Computed values

Ag3 Bi1 (space group No. 221) / PET-OMAD-S (machine-learned potential) / longitudinal acoustic velocity (polycrystalline average): 3.165 km/s / polycrystalline transverse sound velocity: 1.431 km/s / Debye temperature (elastic): 178.2 K
rock-salt LaN / DFT (PBEsol) / longitudinal acoustic velocity (polycrystalline average): 5.729 km/s / polycrystalline transverse sound velocity: 3.248 km/s / Debye temperature (elastic): 407.1 K; vs measured: Debye temperature 300 K (B1, calorimetric, computed per mole of metal atoms only, low-temperature specific heat)
Co3GaN (space group Pm-3m), on the lattice of Cr3GaN / PET-OMat-S (machine-learned potential) / longitudinal acoustic velocity (polycrystalline average): 5.586 km/s / polycrystalline transverse sound velocity: 3.100 km/s / Debye temperature (elastic): 459.4 K
CaF2-type PtGa<sub>2</sub> / PET-MAD-S 1.6 (machine-learned potential) / longitudinal acoustic velocity (polycrystalline average): 3.389 km/s / polycrystalline transverse sound velocity: 0.933 km/s / Debye temperature (elastic): 121.9 K
β-HgS (space group No. 216), at the lattice parameters of CdS / DFT (PBEsol) (remark: doubtful) / longitudinal acoustic velocity (polycrystalline average): 3.331 km/s / polycrystalline transverse sound velocity: 1.321 km/s / Debye temperature (elastic): 152.8 K; vs measured: unstrained HgS (cinnabar, P3121): longitudinal speed of sound 2.4 km/s, transverse speed of sound 1.27 km/s; unstrained HgS (phase not stated): Debye temperature 152 K (calorimetric, extrapolated to 0 K)
B2 IrAl (space group Pm-3m) / CHGNet 0.3.0 (machine-learned potential) / longitudinal acoustic velocity (polycrystalline average): 4.776 km/s / polycrystalline transverse sound velocity: 2.106 km/s / Debye temperature (elastic): 295.6 K
rock-salt SnS (space group No. 225), at the lattice parameters of SnSe / SevenNet-l3i5 (machine-learned potential) / longitudinal acoustic velocity (polycrystalline average): 3.695 km/s / polycrystalline transverse sound velocity: 2.108 km/s / Debye temperature (elastic): 230.2 K; vs measured: unstrained SnS (Pnma): longitudinal speed of sound 3715 m/s (ultrasonic pulse echo), transverse speed of sound 1701 m/s, or 1.701 km/s (ultrasonic pulse echo); unstrained SnS (orthorhombic, Pnma): Debye temperature 270 K (80 K)
C15 NaPt2 (space group Fd-3m) / DFT (PBEsol) / longitudinal acoustic velocity (polycrystalline average): 4.322 km/s / polycrystalline transverse sound velocity: 2.432 km/s / Debye temperature (elastic): 310.7 K